{"compound": "δ-GaSe", "system": "free-standing 2D crystal, 1L", "method": "PBE+D3(BJ)", "CBM depth below vacuum [eV]": 3.80, "measured": "GaSe (phase not stated): electron affinity = 3.35 eV"}
{"compound": "2H-GaS", "system": "free-standing 2D crystal, 4-layer", "method": "HSE06@PBE", "CBM depth below vacuum [eV]": 3.74}
{"compound": "Cs₆InAs₃(0 1 0) surface", "space_group": "P2₁/m, no. 11", "system": "t_film = 12.9 Å", "method": "HSE06@PBE", "CBM depth below vacuum [eV]": 1.47}
{"compound": "monoclinic GaAlO₃(1 1 0) surface", "space_group": "C2/m, no. 12", "system": "t_film = 11.6 Å", "method": "GGA-PBE", "CBM depth below vacuum [eV]": 3.87}
{"compound": "In₅AlN₆(101̄0) surface", "space_group": "P31m, no. 157", "system": "t_film = 15.6 Å", "method": "GGA-PBEsol", "CBM depth below vacuum [eV]": 4.88}
{"compound": "Cs₂NaScF₆(1 1 0) surface", "space_group": "Fm3̄m, no. 225", "system": "t_film = 9.1 Å", "method": "GGA-PBE", "CBM depth below vacuum [eV]": 1.13}
{"compound": "MgZnTe2", "space_group": "R3m", "system": "(11-20) surface, 8.8 Å film", "method": "r²SCAN", "CBM depth below vacuum [eV]": 3.18}
{"compound": "wurtzite ZnO(101̄0) surface", "system": "t_film = 14.0 Å", "method": "PW91", "CBM depth below vacuum [eV]": 4.97, "measured": "electron affinity = 4.6 eV (single crystal, (10-10) face, sputtered and annealed, extrapolated to time zero after annealing, ARUPS)"}
{"compound": "ordered Ga₀.₅Sc₀.₅N(112̄0) surface", "space_group": "R3m, no. 160", "system": "t_film = 5.0 Å", "method": "GGA-PBE", "CBM depth below vacuum [eV]": 3.06}
{"compound": "InScZnO₄(112̄0) surface", "space_group": "R3m, no. 160", "system": "t_film = 6.8 Å", "method": "r²SCAN", "CBM depth below vacuum [eV]": 3.32}
{"compound": "PbBrI", "space_group": "P3m1", "system": "sheet, 1 layer", "method": "LDA", "remark": "doubtful", "CBM depth below vacuum [eV]": 4.29}
{"compound": "InGa₂PAs₂(112̄0) surface", "space_group": "P3m1, no. 156", "system": "t_film = 4.1 Å", "method": "r²SCAN", "CBM depth below vacuum [eV]": 3.55}
{"compound": "ordered In₀.₆Ga₀.₂Al₀.₂Sb(112̄0) surface", "space_group": "R3m, no. 160", "system": "t_film = 9.0 Å", "method": "GGA-PBEsol", "CBM depth below vacuum [eV]": 3.95}
{"compound": "ordered Sn₀.₂₅Si₀.₇₅(101̄0) surface", "space_group": "P3̄m1, no. 164", "system": "14.0-Å-thick slab passivated with hydrogen", "method": "HSE03", "remark": "doubtful: the step to a band edge, which was taken from another method's bands, may not hold here", "CBM depth below vacuum [eV]": 3.82}
{"compound": "ordered Cd₀.₅Zn₀.₅O(112̄0) surface", "space_group": "P3m1, no. 156", "system": "t_film = 6.9 Å", "method": "PBEsol+D3(BJ)", "CBM depth below vacuum [eV]": 4.98}
{"compound": "anti-CdCl2-type Cs₂O(112̄0) surface", "system": "t_film = 8.3 Å", "method": "GGA-PBEsol", "CBM depth below vacuum [eV]": 1.29, "measured": "Cs2O (R-3m): electron affinity = 0.6 eV (n-type)"}